Crystal; Symmetry; System; Functional; Computed energy gap between occupied and unoccupied states [eV]
Cs3HSe2O8; C2/m; P substitutional on O (site 2 of 3), 3.12% P-doped; DFT-r2SCAN; 1.638